DFT results

Compound	System	Functional	Remark	N 1s core-level shift relative to N bonded to 2 C and Si in gas-phase SiH(NMe2)3 [eV]
a-SiO2 (4.1 OH/nm²)	N atom (in C4H13N2Si; bonded to 2 C and Si) of the adsorbed product of the step O-H* + SiH(NMe2)3 → O-SiH(NMe2)2* + HNMe2, coverage 0.69 per nm²	HSE06 ΔSCF on r2SCAN+rVV10 geometries	not checked against measurements; one small patch, and a learned potential made the glass; the surface is metastable, as it has a lower form; the product may have lower forms	0.36